{"formula": "[MoO₃(H₂SiO₄)]2- (solvent: water)", "case": "tetrahedral, singlet, ligand bound by 1 O, protonated at O ×2; ligand, in any protonation state: silicate", "xc": "ωB97M-V/SMD//B3LYP-D4 with no outer waters", "orbital energy of the HOMO [eV]": -9.618, "lowest unoccupied molecular orbital (LUMO) energy (state may be diffuse) [eV]": 0.773, "ΔE_solv (continuum model) [kJ/mol]": -842.0, "electric dipole moment with respect to the center of mass [D]": 3.72}
{"formula": "low-density amorphous InGaZnO₄ (5.53 g/cm³)", "case": "O atom (neighbours Ga at 1.82 Å (which has 4 O), Zn at 1.99 Å (5 O), In at 2.09 Å (5 O); 2.48 Å from the defect) at an O vacancy holding one H (charge +1; as H on metal; the missing O was bonded to 1 In and 2 Ga; nearest metals Ga at 1.7 Å, In at 2.2 Å, Ga at 2.5 Å, Zn at 3.0 Å and Ga at 3.5 Å)", "xc": "HSE06 ΔSCF on r2SCAN geometries", "remark": "not checked against measurements; a learned potential made the glass; without the cell's charged background, about 0.2 eV higher per unit of positive charge", "O 1s core-level binding energy shift relative to the O average in the defect-free film [eV]": 0.26}
{"formula": "a-InZnO (In:Zn = 1:2)", "case": "O atom (of a hydroxyl; neighbours Zn at 1.98 Å (which has 4 O), Zn at 2.12 Å (4 O), In at 2.57 Å (6 O); H at 0.973 Å; 0.97 Å from the defect) at interstitial H (charge -1; as a hydroxyl; nearest metals Zn at 2.5 Å, Zn at 2.5 Å, Zn at 2.7 Å, In at 2.9 Å and Zn at 3.1 Å)", "xc": "HSE06 ΔSCF on r2SCAN geometries", "remark": "a learned potential made the glass; it may ionize in a larger cell; metals trap two of the electrons, and in HSE06 such forms are almost never as stable as charge +1; includes a lasting rearrangement of the glass; without the cell's charged background, about 0.2 eV higher per unit of positive charge", "O 1s core-level binding energy shift relative to the O average in the defect-free film [eV]": 1.72}
{"formula": "wurtzite GaN", "sg": "P63mc", "case": "Fe on Ga's site next to interstitial H, charge 0, spin 2, about Cs symmetry, nucleus: Fe with 1 H at 1.87 Å and 3 N at 1.93 to 1.94 Å, part of the defect and with the most spin", "xc": "r2SCAN on HSE06 geometries", "remark": "transition-metal guests' couplings missed their lab check; the orbital term is left out, and may be large", "⁵⁷Fe isotropic HFC constant [MHz]": -13.3, "axial component T of the ⁵⁷Fe hyperfine tensor (A∥ = a_iso + 2T) [MHz]": -4.17}
{"formula": "Ir(111) surface with a 1/4 ML (2×2) oxygen overlayer in fcc hollow sites", "case": "C atom (bonded to 3 H and C) of intact adsorbed (1,3-cyclohexadiene)(methylcyclopentadienyl)iridium, coverage 0.98 per nm²", "xc": "RPBE ΔSCF on r2SCAN+rVV10 geometries", "remark": "its lab check passed, but had no case like this; the hole is probably overscreened in this small cell", "E_B(C 1s) (E_F = 0, calibrated to one experimental line) [eV]": 286.03}
{"formula": "pristine (110) facet of Mo", "case": "ordered monolayer of the alkyne C12H5F17 (R-C≡CH → RCC* + ½ H2, R = 1H,1H,2H,2H-perfluorodecyl), 2.86 molecules per nm², 1 per cell", "xc": "rev-vdW-DF2", "remark": "not checked against measurements", "average reaction energy per adsorbate (uncoated surface and gas as reference, negative = favourable) [eV]": -4.07, "grafting energy per unit area from the vapour onto the ungrafted surface (negative = favourable) [eV/nm²]": -11.6, "bare-substrate work function [eV]": 4.85}
{"formula": "hydroxylated monoclinic HfO2(-111), with 2.3 terminal OH and 2.3 bridging OH per nm²", "case": "C atom (bonded to H, 2 C and Ru; one of 4 alike) of intact adsorbed tricarbonyl(1,3-cyclohexadiene)ruthenium, coverage 0.76 per nm²", "xc": "r2SCAN+rVV10", "C–H bond length [angstrom]": 1.09, "C-C bond length (min) [angstrom]": 1.43, "longest C–C bond [angstrom]": 1.51, "C–Ru bond length [angstrom]": 2.23, "Δz above the uppermost heavy atom of the adsorbate-free surface [angstrom]": 3.7}
{"formula": "Sc substituting for Al at the coincidence interface of Al3Sc(111) with Si-terminated 3C-SiC(111)", "case": "one antisite atom per 1.16 nm², matched at 4:13 surface cells, rotated by 13.9°, SiC strained by 4.1% and 4.1%", "xc": "DFT (PBEsol)", "remark": "the same calculation in r2SCAN missed its lab check; an idealized interface, with no sites tried inside the SiC; the conductor would break within itself first; includes a transfer of charge that parted faces wouldn't have", "Rice–Wang cohesion change ΔW_sep per antisite atom on the SiC fracture surface (negative means embrittling, positive means strengthening) [eV]": 0.63}